Computed values

CaScS2 (space group R-3m) was studied in DFT (LDA), where its E_f equals -2.23 eV atom⁻¹.